First-principles data

zb-AlN:Be,Sn with Be on 12.5% and Sn on 12.5% of cation sites (fully relaxed, single Al36Be6Sn6N48 SQS) was studied in r2SCAN+rVV10, where its mean net Bader charge of Al equals 2.49 e, its mean net Bader charge of Sn equals 1.99 e, its mean net Bader charge of Be equals 1.73 e and its mean net Bader charge of N equals -2.33 e.

Within r2SCAN+rVV10, Al–Gd co-doped polar o-phase Hf0.5Zr0.5O2 (Pca2_1) with Al on 3.12% and Gd on 3.12% of cation sites, compensated by vacancies on 1.56% of O sites (fully relaxed, single Hf15Zr15AlGdO63 SQS) is found to have a mean net Bader charge of Al of 2.57 e, a mean net Bader charge of Hf of 2.73 e, a mean net Bader charge of Zr of 2.69 e, a mean net Bader charge of Gd of 2.21 e and a mean net Bader charge of O of -1.37 e.

Y-substituted wurtzite Al0.67Sc0.33N (16.7% cation-site substitution) ((0001) thin film under -1% biaxial strain, one quasirandom Al24Sc16Y8N48 supercell) was studied in r2SCAN+rVV10, where its mean net Bader charge of Al equals 2.48 e.

Sr/Ge co-doped rocksalt AlN with 8.33% Sr and 8.33% Ge on the cation sites (fully relaxed, single Al40Sr4Ge4N48 SQS) was studied in r2SCAN+rVV10, where its mean net Bader charge of Al equals 2.52 e, its mean net Bader charge of Ge equals 2.08 e, its mean net Bader charge of Sr equals 1.38 e and its mean net Bader charge of N equals -2.39 e.